First-principles data

Q: What does PBE+D3 give for InTe (Fm-3m) (-3% biaxial strain in the (111) plane) (remark: doubtful)?
A: The energy relative to the unstrained cell is 11.17 meV/atom.